Computed values

C in Fd-3m, Na on C's site, charge 0, spin 3/2, about Td symmetry, nucleus: Na with 12 C at 1.90 to 2.57 Å, part of the defect, 1.9 Å from the atom with the most spin by DD-PBE0 on HSE06 geometries => quadrupole coupling eQVzz/h of ²³Na 0.00 MHz, net spin on the atom (in its Voronoi cell) 0.156 electrons